At the ωB97X-D3(BJ) level, the reactant complex (RC) for the ligand-exchange reaction ZrHCl3 + AlH3 → ZrH2Cl2 + AlH2Cl in the gas phase (singlet state) shows a Zr-Cl distance (bond that the reaction breaks) of 2.33 Å, a Zr-Cl Mayer bond order (bond that the reaction breaks) of 1.12, a Al-H distance (bond that the reaction breaks) of 1.66 Å, a Al-H Mayer bond order (bond that the reaction breaks) of 0.61, a Zr-H distance (bond that the reaction forms) of 2.10 Å and a Zr-H Mayer bond order (bond that the reaction forms) of 0.34.
According to RPBE//rev-vdW-DF2, PF* on Al/Ru-terminated RuAl(110) (remark: the same calculation in rev-vdW-DF2 missed its lab check) has a formation energy (against HF(g), PH3(g) and H2(g)) of -1.77 eV.